anosovite-type tritantalum pentanitride, Zn_i by a hydrogen-like model (on r²SCAN's band mass) (remark: a hydrogen-like estimate) → donor level below the CBM 0.00 eV, distance of the deepest charge transition level from the closer band edge 0.01 eV
CaAl2Se2S2 (space group Fddd) by r2SCAN → volume 23.6 Å³/atom
Co6Ge2Si (space group Amm2) by r2SCAN → minimum site-exchange energy of two unlike atoms 0.26 eV
ZrTi4Be5 (space group P4/mmm) by r2SCAN → ρ 4.13 g/cc, energy relative to the most stable decomposition products 44 meV per atom, atomization energy per atom 4.49 eV per atom, density of states at the Fermi energy 0.21 per eV per atom
CrRh5 (space group Cmmm), transition: Curie by r²SCAN linear response, Monte Carlo → Curie point from linear-response theory 594 K
Sr3ZnON2 (space group P4/mmm), (110) surface by r²SCAN+rVV10 → surface energy per unit area 0.69 J m⁻²
Sc2NiSi3 (space group P6/mmm) by r2SCAN → magnetization M 0.00 μB/atom
GaNb3O9 (space group Pmc21) by r2SCAN → ε∞ (r2SCAN) 5.11